Computed values

At the PBEsol level, orthorhombic SrPdS₂O (No. 63) (on the lattice of SrNiS2O) shows a near-Fermi-level density of states (DOS, window half-width ≈ 0.2 eV) of 0.446 states/eV per atom. At the WC level, rhombohedral SrZn₂Au₂Al₂ (No. 166) shows a near-Fermi-level density of states (DOS, window half-width ≈ 0.2 eV) of 0.424 states/eV per atom. At the rev-vdW-DF2 level, rhombohedral Bi shows a near-Fermi-level density of states (DOS, window half-width ≈ 0.2 eV) of 0.115 states/eV per atom. At the r2SCAN level, orthorhombic Cr₃AlB₄ (No. 47) shows a near-Fermi-level density of states (DOS, window half-width ≈ 0.2 eV) of 0.409 states/eV per atom. According to optB88-vdW, cubic MgTaCu₄ (No. 216) (+1.5% biaxial strain in the (001) plane) has a near-Fermi-level density of states (DOS, window half-width ≈ 0.2 eV) of 0.733 states/eV per atom. At the vdW-DF3-opt1 level, ε-TiO (+1.5% biaxial strain in the (0001) plane, other dimensions held) (remark: doubtful: the average over energy may be far from the value at the Fermi level itself, and can even change the other way) shows a near-Fermi-level density of states (DOS, window half-width ≈ 0.2 eV) of 0.162 states/eV per atom. According to WC, Ti4Mg3 (I4/mmm) has a near-Fermi-level density of states (DOS, window half-width ≈ 0.2 eV) of 0.601 states/eV per atom. According to HSE06, tetragonal HfCoIn₅ (No. 123) has a near-Fermi-level density of states (DOS, window half-width ≈ 0.2 eV) of 0.380 states/eV per atom, a modulus of rigidity (Hill average) of 34.90 GPa, an isotropic Young's modulus in the Voigt–Reuss–Hill (VRH) scheme of 92.78 GPa, an elastic tensor component C11 of 148.2 GPa, an elastic tensor component C12 of 45.06 GPa and an elastic tensor component C13 of 72.14 GPa. According to optB88-vdW, tetragonal MnCo₂Ir₂ZnGa₂ (No. 99) has a near-Fermi-level density of states (DOS, window half-width ≈ 0.2 eV) of 0.652 states/eV per atom, a spin polarization near the Fermi level of 49.06 % and a maximum site-projected spin moment of 3.065 μB. According to HISS, cubic MgLaCu₂ (No. 225) has a near-Fermi-level density of states (DOS, window half-width ≈ 0.2 eV) of 0.709 states/eV per atom and a mean carrier speed at the Fermi energy of 5.081 10⁵ m/s. At the HSE06 level, Hf2Ge (I4/mcm) (+1.6% biaxial strain in the (110) plane) (remark: doubtful) shows a near-Fermi-level density of states (DOS, window half-width ≈ 0.2 eV) of 0.361 states/eV per atom. At the HSE06 level, InAl2N2P (P3m1) shows a near-Fermi-level density of states (DOS, window half-width ≈ 0.2 eV) of 0.035 states/eV per atom. At the vdW-DF-C09 level, trigonal MnIr₃Al₂ (No. 164) (at 20 GPa) shows a near-Fermi-level density of states (DOS, window half-width ≈ 0.2 eV) of 0.324 states/eV per atom, a spin polarization near the Fermi level of 97.53 % and a maximum site-projected spin moment of 3.335 μB. According to HSE06, hexagonal Ba₂PtIrSb₂ (No. 187) has a near-Fermi-level density of states (DOS, window half-width ≈ 0.2 eV) of 0.605 states/eV per atom, a modulus of rigidity (Hill average) of 25.08 GPa, an isotropic Young's modulus in the Voigt–Reuss–Hill (VRH) scheme of 66.93 GPa, an elastic tensor component C11 of 135.3 GPa, an elastic tensor component C12 of 90.86 GPa and an elastic tensor component C13 of 30.83 GPa. According to PBEsol, orthorhombic TaCoAg (No. 63) has a near-Fermi-level density of states (DOS, window half-width ≈ 0.2 eV) of 0.647 states/eV per atom. According to SCAN, rhombohedral HfCoNiSi₃ (No. 160) (+1.5% biaxial strain in the (0001) plane, other dimensions held) has a near-Fermi-level density of states (DOS, window half-width ≈ 0.2 eV) of 0.333 states/eV per atom.